Relaxed structures from a DFT study of these cases:
- cleavage on the (111) plane of PbS (Fm-3m)
- the (111) surface of PbS (Fm-3m)

They can include metastable forms, forms that only their symmetry keeps from distorting, and reference structures, such as a clean host or a free molecule. Many lattices were held, and may come from another functional. Learned potentials proposed many of the starting structures, and made any amorphous part.

A slab (5 Pb and 5 S atoms, net moment 0.5 μB), relaxed in r2SCAN with the first 2 atoms held:
10
Lattice="4.2268 0 0 2.1134 3.6605 0 0 0 28" pbc="T T F"
S 2.112 1.218 13.152
Pb 2.112 3.659 14.878
S 4.219 2.442 6.105
Pb 2.104 1.223 7.384
S 6.338 3.659 9.639
Pb 4.224 2.439 11.045
S 4.228 2.437 17.083
Pb 2.115 1.217 18.487
S 2.117 3.656 20.743
Pb 4.23 2.436 22.083

A slab (20 Pb and 20 S atoms, net moment 2.1 μB), relaxed in r2SCAN with the first 8 atoms held:
40
Lattice="8.4536 0 0 4.2268 7.321 0 0 0 28" pbc="T T F"
S 2.113 1.22 13.152
S 6.34 1.22 13.152
S 4.227 4.881 13.152
S 8.454 4.881 13.152
Pb 0 0 14.878
Pb 4.227 0 14.878
Pb 2.113 3.661 14.878
Pb 6.34 3.661 14.878
S 4.227 2.44 6.098
S 8.454 2.44 6.098
S 6.34 6.101 6.098
S 10.567 6.101 6.098
Pb 2.113 1.22 7.375
Pb 6.34 1.22 7.375
Pb 4.227 4.881 7.375
Pb 8.454 4.881 7.375
S 0 0 9.637
S 4.227 0 9.637
S 2.113 3.661 9.637
S 6.34 3.661 9.637
Pb 4.227 2.44 11.042
Pb 8.454 2.44 11.042
Pb 6.34 6.101 11.042
Pb 10.567 6.101 11.042
S 4.227 2.44 17.085
S 8.454 2.44 17.085
S 6.34 6.101 17.085
S 10.567 6.101 17.085
Pb 2.113 1.22 18.491
Pb 6.34 1.22 18.491
Pb 4.227 4.881 18.491
Pb 8.454 4.881 18.491
S 0 0 20.747
S 4.227 0 20.747
S 2.113 3.661 20.747
S 6.34 3.661 20.747
Pb 4.227 2.44 22.088
Pb 8.454 2.44 22.088
Pb 6.34 6.101 22.088
Pb 10.567 6.101 22.088

A slab (20 Pb and 20 S atoms), relaxed in r2SCAN with the first 12 atoms held:
40
Lattice="8.4536 0 0 4.2268 7.321 0 0 0 29.8" pbc="T T F"
Pb 0 0 13.152
Pb 4.227 0 13.152
Pb 2.113 3.661 13.152
Pb 6.34 3.661 13.152
S 4.227 2.44 14.878
S 8.454 2.44 14.878
S 6.34 6.101 14.878
S 10.567 6.101 14.878
Pb 2.113 1.22 16.604
Pb 6.34 1.22 16.604
Pb 4.227 4.881 16.604
Pb 8.454 4.881 16.604
Pb 1.966 1.135 6.586
Pb 8.306 4.796 6.586
S 10.422 3.577 7.873
S 8.308 7.237 7.873
S 0.091 0.052 8.072
S 6.431 3.713 8.072
Pb 4.21 2.43 9.736
Pb 8.388 2.403 9.678
Pb 6.275 6.063 9.678
Pb 10.55 6.091 9.736
S 6.26 1.174 11.368
S 4.147 4.834 11.368
S 2.193 1.266 11.484
S 8.533 4.927 11.484
S 10.487 3.615 18.272
S 8.374 7.275 18.272
S 0.08 0.046 18.388
S 6.42 3.707 18.388
Pb 8.471 2.45 20.019
Pb 6.357 6.111 20.019
Pb 4.292 2.478 20.077
Pb 10.632 6.139 20.077
S 6.249 1.168 21.684
S 4.136 4.828 21.684
S 2.259 1.304 21.883
S 8.599 4.965 21.883
Pb 4.374 0.085 23.17
Pb 2.261 3.746 23.17

A slab (20 Pb and 20 S atoms), relaxed in r2SCAN with the first 8 atoms held:
40
Lattice="8.4536 0 0 4.2268 7.321 0 0 0 28" pbc="T T F"
S 2.113 1.22 13.152
S 6.34 1.22 13.152
S 4.227 4.881 13.152
S 8.454 4.881 13.152
Pb 0 0 14.878
Pb 4.227 0 14.878
Pb 2.113 3.661 14.878
Pb 6.34 3.661 14.878
S 7.716 3.292 5.681
S 6.697 5.064 5.688
S 10.799 6.241 6.221
S 4.179 2.42 6.372
Pb 6.441 1.396 7.467
Pb 4.419 4.892 7.465
Pb 8.809 5.093 7.609
Pb 2.364 1.354 7.92
S 4.217 0.123 9.601
S 2.208 3.593 9.601
S 6.382 3.678 9.719
S 12.67 7.32 9.826
Pb 4.343 2.51 11.218
Pb 8.493 2.475 11.181
Pb 6.386 6.115 11.2
Pb 10.708 6.146 11.278
S 8.44 2.449 16.657
S 4.163 2.467 16.899
S 10.564 6.033 16.906
S 6.313 6.079 16.916
Pb 2.108 1.217 18.391
Pb 4.211 4.869 18.367
Pb 8.453 4.873 18.392
Pb 6.386 1.245 18.456
S 4.24 0.017 19.883
S 8.337 0.058 20.46
S 6.343 3.529 20.465
S 10.526 3.627 20.649
Pb 8.327 2.361 21.874
Pb 4.352 3.086 22.208
Pb 11.203 5.872 22.215
Pb 8.192 7.151 22.397

A slab (20 Pb and 20 S atoms, net moment 1.7 μB), relaxed in r2SCAN with the first 8 atoms held:
40
Lattice="8.4536 0 0 4.2268 7.321 0 0 0 28" pbc="T T F"
S 2.113 1.22 13.152
S 6.34 1.22 13.152
S 4.227 4.881 13.152
S 8.454 4.881 13.152
Pb 0 0 14.878
Pb 4.227 0 14.878
Pb 2.113 3.661 14.878
Pb 6.34 3.661 14.878
S 7.693 3.277 5.744
S 6.683 5.033 5.743
S 10.744 6.211 6.293
S 4.148 2.404 6.396
Pb 6.385 1.36 7.526
Pb 4.363 4.863 7.519
Pb 8.777 5.078 7.72
Pb 2.33 1.338 7.945
S 4.214 0.127 9.603
S 2.211 3.592 9.603
S 6.362 3.668 9.742
S 12.656 7.317 9.839
Pb 8.482 2.466 11.21
Pb 6.369 6.112 11.238
Pb 4.334 2.51 11.258
Pb 10.707 6.148 11.327
S 8.441 2.447 16.593
S 4.165 2.475 16.859
S 10.572 6.029 16.868
S 6.32 6.082 16.888
Pb 4.218 4.872 18.34
Pb 2.12 1.222 18.382
Pb 6.382 1.242 18.436
Pb 8.464 4.88 18.385
S 4.241 0.013 19.833
S 8.345 0.069 20.398
S 6.354 3.527 20.405
S 10.538 3.635 20.621
Pb 8.329 2.361 21.826
Pb 4.385 3.102 22.186
Pb 11.225 5.896 22.185
Pb 8.238 7.189 22.386

A slab (20 Pb and 20 S atoms), relaxed in r2SCAN with the first 8 atoms held:
40
Lattice="8.4536 0 0 4.2268 7.321 0 0 0 31.5" pbc="T T F"
Pb 0 0 14.878
Pb 4.227 0 14.878
Pb 2.113 3.661 14.878
Pb 6.34 3.661 14.878
S 4.227 2.441 16.604
S 8.453 2.441 16.604
S 6.34 6.101 16.604
S 10.567 6.101 16.604
S 10.568 6.094 6.467
Pb 6.338 0.989 8.015
Pb 4.036 4.984 8.016
Pb 8.644 4.981 8.015
S 10.569 3.792 9.577
S 8.571 7.244 9.575
S 12.56 7.246 9.583
S 6.343 3.659 9.927
Pb 4.264 2.459 11.417
Pb 8.41 2.456 11.422
Pb 6.339 6.044 11.418
Pb 10.567 6.097 11.393
S 6.344 1.271 13.105
S 4.273 4.85 13.105
S 8.406 4.852 13.126
S 2.116 1.223 13.261
Pb 6.288 1.248 18.338
Pb 2.167 1.258 18.331
Pb 4.225 4.829 18.341
Pb 8.467 4.894 18.341
S 4.23 0.107 20.008
S 2.207 3.611 20.009
S 6.248 3.612 20.005
S 8.452 0 20.263
Pb 4.234 2.446 21.806
Pb 8.456 2.357 21.852
Pb 6.263 6.147 21.851
Pb 10.645 6.149 21.857
S 1.968 1.141 23.417
S 6.492 1.14 23.422
S 4.231 5.056 23.424
Pb 0.006 0.006 24.884
